According to r²SCAN+rVV10, O diffusion along the metastable form of the coincidence interface of Mo(110) with two sheets of graphene (matched at 16:22 surface cells, rotated by 6.2°, graphene strained by -0.1% and -2.6%) (remark: the same calculation in r2SCAN missed its lab check; an idealized interface; some host atoms leave their sites in the lowest form; the clean interface may be only metastable) has a relative energy of interstitial O, referenced to the most stable O state there of 0.00 eV.